With PBEsol, we obtain for tetragonal Cu3AsS4 an electronic DOS in a window of about ±0.2 eV centered on the Fermi energy of 0.181 states/eV per atom.

Calculations on rhombohedral Ti2PdAl3 (space group R-3m) with r2SCAN-L yield an atomic volume of 15.8 Å^3/atom.

With AM05, we obtain for CaZrN2 (space group R-3m) (-0.5% biaxial strain in the (0001) plane) a calculated lowest direct band-gap energy E_dir of 0.954 eV.

Calculations on orthorhombic copper zinc silicon sulfide (space group Pmn2_1) with r2SCAN+D4 yield an average high-frequency dielectric constant of 6.695 and a mean long-wavelength refractive index of 2.587.

With HSE06, we obtain for rhombohedral CsRb2Mg3H9 (space group R3m) a calculated energy band gap of 3.80 eV.

With DD-RSH-CAM, we obtain for GaAlAs2 (space group P3m1) a calculated lowest direct band-gap energy E_dir of 1.609 eV.

Calculations on monoclinic SrBi2O4 (space group C2/m) with LDA yield an atomic volume of 16.7 Å^3/atom.

With r2SCAN, we obtain for Mg3Hf4Zr2 (space group P-1) (at 1 GPa) a lowest Γ-point phonon frequency excluding acoustic modes (imaginary reported as negative) of 81.37 cm-1.

With r2SCAN, we obtain for HgCd4Se2Te3 (space group R3m) (on the lattice of HgZn4Se2Te3) (remark: without LO-TO splitting) a highest Γ-point phonon frequency of 224 cm-1.

With r2SCAN, we obtain for TaNb2Os3Rh6 (space group C2/m) an average nearest-neighbor distance around Ta (CN = 12) of 2.742 Å and an average nearest-neighbor distance around Nb (CN = 12) of 2.743 Å.

With HSE06, we obtain for HfTi2WN4 (space group Pmm2) (remark: doubtful: it includes the strain energy of another functional's geometry) a heat of formation of -1.33 eV per atom.

With r2SCAN, we obtain for RuIn3 (space group P42/mnm) (+1% biaxial strain in the (110) plane) an ε⊥ (normal to the (110) plane) of -0.658 %.